At the transition-state theory on HSE06-D3(BJ)//r2SCAN+rVV10 level, the reaction SiCl4(g) + H* → SiCl3* + HCl(g) (exchange with a surface group; the two bonds swap partners) at a surface Si atom that is rebonded to a step on H-covered Si(001)-2×1 with rebonded SB steps (4.73 nm² cell) (remark: not checked against measurements; a lower path may exist) shows a log10 of the rate in s⁻¹ per unoccupied site for gas-phase reactant at 1 Torr crossing the barrier at 400 °C of -8.4, a log10 of the rate in s⁻¹ per unoccupied site for gas-phase reactant at 1 Torr crossing the barrier at 600 °C of -5.8, a log10 of the rate in s⁻¹ per unoccupied site for gas-phase reactant at 1 Torr crossing the barrier at 800 °C of -4.1, a log10 of the rate in s⁻¹ per unoccupied site for gas-phase reactant at 1 Torr crossing the barrier at 1000 °C of -2.9, a log₁₀ of the first-order rate constant for reaction from the adsorbed state, in s⁻¹, at 400 °C of -1.0 and a log₁₀ of the first-order rate constant for reaction from the adsorbed state, in s⁻¹, at 600 °C of 2.3.